- β-Si3N4 (0001) surface with NH2 and NH densities of 6.0 and 6.0 nm⁻², respectively, reaction N-H* + Si2Cl6 → N-SiCl3* + SiHCl3 (first ligand exchange; SiCl3 = trichlorosilyl), lateral cell area of 1.50 nm²: transition-state theory on r2SCAN+rVV10 (remark: this method missed its lab check on barriers; a higher saddle may lie on the way) common logarithm of the barrier-crossing frequency per free site, in s⁻¹, from the gas at 1 Torr and 100 °C -5.1, common logarithm of the barrier-crossing frequency per free site, in s⁻¹, from the gas at 1 Torr and 200 °C -4.0, common logarithm of the barrier-crossing frequency per free site, in s⁻¹, from the gas at 1 Torr and 300 °C -3.3, common logarithm of the barrier-crossing frequency per free site, in s⁻¹, from the gas at 1 Torr and 400 °C -2.8
- AlH(CH3)2 adspecies on the Al termination of RuAl(100): detailed balance with unit sticking on r2SCAN+rVV10//rev-vdW-DF2 (remark: the same calculation in rev-vdW-DF2 missed its lab check on binding energies) log10 of the rate constant for desorption in s⁻¹ at 200 °C -4.4, log10 of the rate constant for desorption in s⁻¹ at 300 °C -0.4, log10 of the rate constant for desorption in s⁻¹ at 400 °C 2.3
- gaseous AlH2(vinyl), name: dihydrido(vinyl)aluminium: ωB97M-V//ωB97X-D3(BJ) ΔE_relax (cation, neutral geometry → cation geometry) -0.99 eV
- reaction cyclo[CCHCHCHCHCH]* → CHCHCHCHCHC* on Ru/Si-terminated CsCl-type RuSi(110): optB88-vdW//rev-vdW-DF2 (remark: not checked against measurements) reaction energy at infinite separation of the adsorbed species 1.08 eV
- aqueous Si–N cleavage of the Si(NHSiH3)3-NH2 cluster model of SiN_x with water as the reactant and H2SO4 as the promoter, associative route in 1 M pre-associated etchant with 3 extra explicit solvent waters: B3LYP-D4/C-PCM (remark: this method missed its lab check; ωB97M-V's Si-N barriers are far below those from measured etch rates) Gibbs energy change at 25 °C on going from the structure at the foot of the ωB97M-V barrier to the one at its top 48.2 kJ mol⁻¹
- a 3-layer stack of MoSe2 in AbA CaC AcA stacking, sites lettered from the bottom, anions in capitals: r2SCAN+rVV10 (remark: not checked against measurements) electrostatic potential offset of layer 2 relative to layer 1 (averaged over each layer's atoms, layers labelled from the bottom) 54.6 mV, 2D electron density gained by layer 2 from layer 1 beneath it -1.59 ×10¹² cm⁻², electrostatic potential offset of layer 3 relative to layer 2 (averaged over each layer's atoms, layers labelled from the bottom) -6.7 mV, 2D electron density gained by layer 3 from layer 2 beneath it 0.10 ×10¹² cm⁻²
- hydroxylated monoclinic ZrO2(-111), with 4.5 bridging OH per nm², surface O atom (bonded to 3 Zr, and to Zr of the adsorbate; 1.0 Å below the adsorbate-free surface's top heavy atom) beside the adsorbed product of the step O-Zr(NEtMe)3* + H2O → O-Zr(NEtMe)2(OH)* + HNEtMe (earlier: Zr(NEtMe)4 binds at O-H and loses NEtMe as HNEtMe), coverage 0.75 per nm²: r2SCAN on r2SCAN+rVV10 geometries (remark: the product may have lower forms) ground-state partial charge on O from Bader analysis -1.36 e, Bader atomic charge q(O) in the core-hole final state, hole charge counted -0.84 e
- amorphous In-Ga oxide (In:Ga = 1:5), In atom (with a share of the trapped electrons; neighbours O at 2.09, 2.21, 2.27 and 2.51 Å; nearest metal In at 2.77 Å; 4.6 Å from the defect) at interstitial H (charge -1; as a hydroxyl; nearest metals Ga at 2.4 Å, Ga at 2.7 Å, In at 2.7 Å, Ga at 2.9 Å and Ga at 3.6 Å): r²SCAN (remark: a learned potential made the glass; metals trap two of the electrons, and in HSE06 such forms are almost never as stable as charge +1; includes a lasting rearrangement of the glass) change in s-orbital occupation in the atomic sphere relative to the same atom in the defect-free structure 0.13
- the reaction MoO2Cl* → MoO2* + Cl* on Mo/Si-terminated tetragonal MoSi2(110): rev-vdW-DF2 (remark: this method puts whole depositions too far uphill) reaction energy at infinite separation of the adsorbed species 0.03 eV
- α-cristobalite SiO2(101) surface with a single-silanol density of 4.9 nm⁻², reaction O-AlMe(OiPr)* + H2O → O-Al(OH)(OiPr)* + CH4 (co-reactant's ligand exchange; following O-H* + AlMe2(OiPr) → O-AlMe(OiPr)* + CH4; the grafted Al is bonded to one O and one OH of the surface), lateral cell area of 1.63 nm²: ωB97M-V//r2SCAN+rVV10 (remark: r2SCAN+rVV10 missed its lab check on barriers; a lower path may exist) activation barrier relative to the adsorbed state 1.29 eV, transition-state energy relative to the separated reactants 0.48 eV, activation energy of the reverse reaction starting from the adsorbed products 2.08 eV
- a-InGaZnO4 (cooling rate 3 K/ps), O atom (neighbours Zn at 1.94 Å (which has 4 O), Zn at 2.05 Å (4 O), In at 2.19 Å (6 O), Zn at 2.22 Å (5 O); 2.35 Å from the defect) at interstitial H (charge 0; as H on metal; nearest metals Zn at 1.8 Å, Zn at 2.1 Å, In at 2.6 Å, Zn at 2.8 Å and In at 3.1 Å): r²SCAN (remark: a learned potential made the glass; the structure isn't a minimum in HSE06; this form is never the stable one in HSE06) ¹⁷O a_iso -19.5 MHz, principal value of A(¹⁷O) with the smallest magnitude -1.1 MHz, principal ¹⁷O hyperfine coupling constant of intermediate magnitude -1.3 MHz, ¹⁷O hyperfine principal value (largest in magnitude) -56.0 MHz
- bare a-Al2O3, surface O atom (bonded to 2 Al, and to Al of the adsorbate; 0.1 Å above the adsorbate-free surface's top heavy atom; one of 2 alike) beside reacted AlMe2Cl (split into C2H6Al (on Al and O) and Cl (on Al)), θ = 0.90 nm⁻²: HSE06 ΔSCF on r2SCAN+rVV10 geometries (remark: its lab check passed, but had no case like this; one small patch, and a learned potential made the glass; other products may be lower) O 1s core ionization energy (relative to the vacuum level of the surface with no adsorbate, calibrated using one experimental peak) 537.25 eV, O 1s binding energy shift relative to the substrate peak 0.43 eV
- amorphous TiO2 with 4.1×10¹⁴ OH/cm², reaction [C4H11O3P]* + Ru(tmm)(CO)3 → [C4H11O3P]Ru(tmm)(CO)2* + CO (Ru(tmm)(CO)3 = tricarbonyl(trimethylenemethane)ruthenium) at a full inhibitor layer of butylphosphonic acid (bound by BuPO3H2 + OH* → PC4H10O3* + H2O; 3.4 per nm²), 1.46 nm² surface unit cell, gas-phase pressure of 10 Pa: transition-state theory on ωB97M-V//r2SCAN+rVV10 (remark: not checked against measurements; an unconfirmed saddle; one patch of a glass that a learned potential made; the separated products may be too high; with estimated vibrations) log10 of the net rate per site in s⁻¹ at 150 °C, ignoring competing reactions -11.6, log10 of the net rate per site in s⁻¹ at 250 °C, ignoring competing reactions -9.6, log10 of the net rate per site in s⁻¹ at 350 °C, ignoring competing reactions -8.2
- 4H-SiC (space group P6_3mc), nitrogen–nitrogen defect pair (N_C–N_C), 4H polytype, charge 0, Cs symmetry, local vibrational mode: the 2nd highest of 2, in a phonon gap: PBEsol at r2SCAN's lattice (remark: its lab check passed, but had no case like this) wave number within the harmonic approximation 647 cm-1
- initially bare cubic TaN(100), after replacing 5.2 N per nm² by 3 Cl each, A = 0.77 nm² per surface cell: rev-vdW-DF2//r2SCAN+rVV10 (remark: a rebuilt layer, which a real surface needn't reach; r2SCAN+rVV10's magnetism here may be an artefact; the slab may be too thin; the starting surface has a lower form) surface work function 4.43 eV, work function change upon surface modification 0.92 eV
- Al(CH3)/IrAl(110), Al/Ir-terminated surface, lateral cell area: 1.02 nm²: rev-vdW-DF2 (remark: not checked against measurements; the surface itself rearranges; a forced packing, past saturation) average formation energy per adsorbed species at 10.8 per square nanometre, referred to solid aluminum and the gases CH4 and H2 -0.08 eV
- polar orthorhombic (Pca21) ZrO2 with uncompensated vacancies on 3.12% of the O sites, stress-free, Zr32O62 cell, single domain, axis 1 the long one and 3 along the polarization as counted from fluorite: HSE (remark: not checked against measurements) piezoelectric tensor component e33 -1.71 C m⁻², piezoelectric tensor component e31 -1.78 C m⁻², piezoelectric tensor component e32 -1.73 C m⁻², piezoelectric tensor component e15 -0.29 C m⁻², piezoelectric tensor component e24 0.64 C m⁻²
- Ti:Hf0.5Zr0.5O2 in the non-polar Pbcn phase, 6.25% Ti on cation sites, film constrained in plane to the (001) net of the polar phase, biaxially strained by -1%, own lowest-energy orientation, alloy modeled by one Hf15Zr15Ti2O64 SQS: r2SCAN+rVV10 effective CN of O 2.9, d_mean(O), bond length 2.081 Å
- amorphous indium-zinc oxide (5:1 In:Zn), O atom (bonded to 3 In and 1 Zn; 3.88 Å from the defect) at an O vacancy holding one H (charge +1; as H on metal; the missing O was bonded to 4 In; nearest metals In at 2.2 Å, In at 2.3 Å, In at 2.5 Å, In at 2.7 Å and Zn at 2.9 Å): HSE06 on r2SCAN geometries (remark: such values missed their lab check; a learned potential made the glass; the sign means little, as η is near 1) C_Q(¹⁷O) -2.66 MHz
- gas-phase dissociation SiBr(OMe)2 → Si(OMe)2 + Br: ωB97M-V//ωB97X-D3(BJ) (remark: not checked against measurements) BDE at 0 K 1.84 eV
- the reaction Si3H8* → SiH3SiHSiH3* + H* on Si-terminated Mo3Si(110): r2SCAN+rVV10//rev-vdW-DF2 (remark: not checked against measurements; an adsorbate has partly split) reaction energy at infinite separation of the adsorbed species -0.28 eV
- HfO2 on (001)-oriented Si, O atom (bonded to 3 Hf at 1.99 to 2.23 Å; 6.1 Å into the amorphous HfO2 from the interface) in a stack: HSE (remark: one small model of the interface) IAO atomic charge of oxygen in the electronic ground state -0.74 e
- polar orthorhombic Pca2₁ HfO2 with an O vacancy at the 180° domain wall on (010), locally Pbca boundary, tetragonal motif reversed, polar layers not offset, defect with charge 0 at (0.25, 0.25, 0.25) in the paraelectric parent cell, O site in 4-fold coordination, 53 Å² of boundary per defect, boundary motion via O ions crossing the metal-atom plane: LDA on r2SCAN+rVV10 geometries (remark: not checked against measurements) Eb (wall step through the defect, easier direction) 0.864 eV, Eb (wall step through the defect, harder direction) 0.875 eV, highest overall energy barrier for domain-wall motion past the defect in the easier direction 0.864 eV, overall energy barrier for the domain wall to pass the defect, harder direction 0.875 eV, domain-wall motion barrier without the defect, for the same wall area 0.840 eV
- c-Si, titanium interstitial defect (Ti_i), lowest-energy configuration for each charge state: DD-r2SCAN trap level Et − Ev (2+/+) 0.06 eV, pressure coefficient of ε(+2/+1) − EV -11 meV/GPa, shift per unit pressure of the (+2/+1) trap depth measured from the conduction band edge, EC − ET -6 meV/GPa [experiment: Si (Fd-3m): defect level above the valence band 0.26 eV (for Ti, double donor (+/++), interstitial)]